Simulation summary

Within r²SCAN, tetragonal ZnCu₄Y₅ [P4/mmm, no. 123] is found to have an E_f of -0.3 eV atom⁻¹.
Within r²SCAN, cubic antiperovskite BiCa₃N is found to have an E_f of -1.2 eV atom⁻¹.
Within r²SCAN, NpCoC2 [Amm2] is found to have an E_f of -0.2 eV atom⁻¹.
orthorhombic RuV₅Ta₆ [Immm, no. 71] was studied in r²SCAN, where its E_f equals -0.1 eV atom⁻¹.